Computed values

ordered Mg0.5Hg0.5Se0.75Te0.25 (space group R3m, rhombohedral), ε_biax = +1% in the (11-20) plane | r2SCANh | volume: 29.7 Å³ per atom
Ru3AlNi2 intermetallic (space group P3m1, trigonal) | r2SCAN+rVV10 | volume: 12.6 Å³ per atom
Cs2RbWO3F3 (space group R3, rhombohedral) | GGA-PBEsol (remark: doubtful: the cells may differ in a second way, such as a distortion that only some of them made, so their differences needn't come from the stated change) | volume: 19.8 Å³ per atom
HfPtSSe3 (space group P3m1, trigonal), P = 3 GPa | r2SCAN+D3(BJ) | volume: 21.3 Å³ per atom
ordered CaIn1.5Ga0.5Te4 (space group Pm, monoclinic), ε_biax = +1.2% in the (010) plane | BLYP | volume: 39.5 Å³ per atom
ordered K0.5Rb0.5AlTe2 (space group P2/m, monoclinic) | DFT-LDA | volume: 33.4 Å³ per atom
BiSeBr (space group P63mc, hexagonal) | HSE06+D3 | volume: 32.3 Å³ per atom
delafossite PdCoO2 (space group R-3m), +1% uniaxial strain along [0001] | GGA-PBEsol | volume: 10.1 Å³ per atom